When AlCaIrSn (Cmc21, #36) (P = 2 GPa) is calculated with r²SCAN, the volume is 20.3 Å³ per atom.
We ran HSE06+D3 on C4H4N8 (P21/c, #14) (P = 1.5 GPa) (remark: doubtful) and found that its hole mass (harmonic mean over directions) is 3.279 m_e.
We ran r²SCAN on Ga4Mn2RhRu5 (Cm, #8) (under biaxial strain of +2% in the (010) plane) (remark: not the ground state) and found that its magnetic moment is 0.48 μB per atom.
We ran GGA-PBEsol on PtCuGaCd (F-43m) and found that its volume is 15.1 Å³ per atom.
We ran GGA-PBEsol on Cu2HgSiTe3S (Pc) and found that its theoretical smallest direct gap is 0.172 eV.
When C20H10N4O2 (P-1) (at 3 GPa) is calculated with r2SCAN+D3(BJ), the hole mass (harmonic mean over directions) is 2.458 m_e.
We ran GGA-PBEsol on BeCu3O4 (P-43m) (remark: doubtful: the cell is unstable against strain in DFT) and found that its longitudinal speed of sound in a polycrystal is 6.223 km/s, its transverse speed of sound in a polycrystal is 2.486 km/s and its elastic Debye temperature is 392.1 K.
When Mo5Ni4 (I4/mmm) (+2% uniaxial strain along [110]) is calculated with rMS-RPBEl, the density of states within about 0.2 eV of the Fermi level is 0.942 states/eV per atom.
When Ge7Pb3Sn6 (Pm, #6) (P = 1 GPa) is calculated with r2SCAN+rVV10, the density of states within about 0.4 eV of the Fermi level is 0.181 states/eV per atom.
When C2CdHf3 (P63/mmc, #194) (under biaxial strain of +2.4% in the (11-20) plane) is calculated with GGA-PBEsol, the density of states within about 0.4 eV of the Fermi level is 0.395 states/eV per atom, the energy relative to the unstrained cell is 16.34 meV/atom and the mean in-plane stress, positive in tension is 6.897 GPa.
When NaSbSr (P63/mmc, #194) (uniaxial [1-100] strain of +1%) is calculated with PET-MAD-S 1.6 (machine-learned potential), the volume is 31.7 Å³ per atom.
We ran HSE on Co2Ni2PdPt5 (P2/m, #10) (under uniaxial strain of +2% in the [100] direction, other dimensions fixed) and found that its density of states within about 0.2 eV of the Fermi level is 0.288 states/eV per atom, its spin polarisation near the Fermi level is -7.42 %, its largest spin moment on one atom is 2.490 μB, its energy relative to the unstrained cell is 5.426 meV/atom and its uniaxial stress, positive in tension is 5.909 GPa.